Computed values

| Formula | Symmetry | System | Functional | Result | experimental value |
|---|---|---|---|---|---|
| Pb3Bi2Sn3S9 | R3m, No. 160 | - | r²SCAN+rVV10 | exfoliation energy (E_exf) 17.5 meV/Å^2 | - |
| TiHg | P4/mmm | - | GGA-PBE | shear modulus of elasticity 49 GPa; Young's modulus 128 GPa | - |
| Heusler Au2MnAl | - | - | GGA-PBE | max. atomic moment 3.79 μ_B; magnetisation μ0M 0.69 T; absolute DOS spin polarization at EF 31 %; energy of the lowest non-ferromagnetic order relative to the ferromagnetic state 65 meV per magnetic atom | saturation magnetisation 0.406 T (0 K) |
| Sm3Ir4Ga4 | Immm, No. 71 | - | GGA-PBE | bulk modulus K 118 GPa | - |
| BaFe2O4 | Ama2, No. 40 | - | GGA-PBE | net magnetization 0.00 μB/atom | - |
| BeB2O4 | I-4 | - | r²SCAN | net magnetization 0.00 μB/atom | - |
| Sr3FeMoO7 | I4mm, No. 107 | - | r²SCAN+U | max. atomic moment 3.86 μ_B; magnetisation μ0M 0.00 T; energy of the lowest non-ferromagnetic order relative to the ferromagnetic state -184 meV per magnetic atom | - |
| Fe4Co3Ni | R-3m, No. 166 | transition: Curie | PBE linear response | Weiss temperature from linear-response exchange parameters 1675 K; linear-response magnon bandwidth W 1183 meV | - |
| Gd5Mg2Ag10Cd3 | I4/mmm | - | r²SCAN | volume per atom 21.4 Å³/atom | - |
| Cr2CBr2 | P-3m1 | - | r²SCAN+rVV10 | enthalpy of formation -0.51 eV per atom | - |
| LiFeNbO4 | Imm2 | - | r²SCAN+U | volume per atom 11.0 Å³/atom | - |
| AgIrF6 | P-1, No. 2 | - | r²SCAN | enthalpy of formation -1.61 eV per atom | - |